Compound & Symmetry & Case & Method & Remark & Result \\
\hline
GaPdRuZr & #119 & - & PET-OMat-S (machine-learned potential) & - & volume 16.1 Å³ per atom \\
AlSc$_{2}$F$_{9}$ & #164 & -0.8% biaxial strain in the (0001) plane & r²SCAN+D3(BJ)-ATM & without LO-TO splitting & highest zone-center phonon 712 cm⁻¹ \\
ScSb2Se2S2Br & C2/m & +2% uniaxial strain along [010] & HSE06+D3(BJ) & without LO-TO splitting & highest zone-center phonon 302 cm⁻¹ \\
Cd3Hg2S5 & R3m & -1% uniaxial strain along [0001] & MS0 & - & calculated smallest direct gap 0.480 eV \\
Zn$_{2}$AuHf & #225 & - & WC & - & volume 16.1 Å³ per atom \\
In$_{4}$N$_{2}$PAs & #6 & +6.75% shear strain between [010] and [001] & r2SCAN meta-GGA & - & calculated band gap 0.00 eV \\
VAs4 & C2/c & - & PBEsol+DMFT & - & calculated band gap 0.00 eV \\
HHgOF & #62 & - & TPSS & doubtful: it includes the strain energy of another functional's geometry & formation energy -0.92 eV per atom \\
ZnCuMgAu & #216 & - & MS2 & - & density of states within about 0.2 eV of the Fermi level 0.258 states/eV per atom; mean Fermi velocity 12.74 10⁵ m/s \\
AlGaHf & #129 & - & DFT (PBEsol) & doubtful & Drude plasma energy (in the basal plane) 3.829 eV \\
Ti$_{6}$C$_{3}$N$_{2}$ & #12 & - & PET-OMAD-S (machine-learned potential) & - & bulk modulus 210 GPa \\
YCoBN & P4/nmm & - & HSE06 hybrid DFT & - & density of states within about 0.2 eV of the Fermi level 0.115 states/eV per atom; shear modulus (Hill average) 112.2 GPa; Young's modulus (Hill average) 286.3 GPa; elastic constant C11 334.3 GPa; elastic constant C12 140.5 GPa; elastic constant C13 159.4 GPa \\
HfSeTe & #164 & - & rVV10 & - & lowest optical phonon at the zone centre (negative if imaginary) 20.74 cm⁻¹ \\
Al$_{3}$Fe$_{4}$ & #139 & +1.5% uniaxial strain along [001] & r2SCAN meta-GGA & without LO-TO splitting & highest zone-center phonon 358 cm⁻¹ \\
ZnRh$_{2}$Ba$_{2}$ & #166 & -2.4% biaxial strain in the (0001) plane, other dimensions held & DFT (PBEsol) & - & lowest optical phonon at the zone centre (negative if imaginary) 26.89 cm⁻¹ \\
Ga$_{2}$SrB$_{2}$N & #139 & at 5 GPa & r2SCAN meta-GGA & - & calculated band gap 0.00 eV \\
AlGaNP & #156 & -2.25% uniaxial strain along [11-20] & HSE06 hybrid DFT & - & volume 15.0 Å³ per atom \\
Ga$_{2}$Ag$_{2}$La & #139 & - & revTPSS & - & formation energy -0.44 eV per atom \\
rock-salt scandium monosulphide & - & -2.25% uniaxial strain along [001] & r2SCAN meta-GGA & - & lowest optical phonon at the zone centre (negative if imaginary) 308.6 cm⁻¹ \\
VTlCs$_{2}$Se$_{4}$ & #121 & -2.25% uniaxial strain along [110] & r2SCAN meta-GGA & - & volume 36.0 Å³ per atom \\
Sc$_{3}$N$_{2}$ & #164 & - & PET-OMAD-S (machine-learned potential) & - & shear modulus (Hill average) 64.76 GPa; Young's modulus (Hill average) 165.8 GPa; elastic constant C11 272.6 GPa; elastic constant C12 68.85 GPa; elastic constant C13 53.77 GPa; elastic constant C33 235.1 GPa \\
Ta$_{2}$LiNaS$_{4}$ & #164 & - & optB88-vdW & - & lowest optical phonon at the zone centre (negative if imaginary) 46.77 cm⁻¹ \\
Cu$_{2}$ScLuO$_{2}$Te$_{2}$ & #99 & on the lattice of LuScCu2O2Se2 & PBEsol+U+D3(BJ)-ATM & - & calculated band gap 1.03 eV \\
InKS & #11 & +3% biaxial strain in the (001) plane & HISS+SOC & - & calculated band gap 1.55 eV \\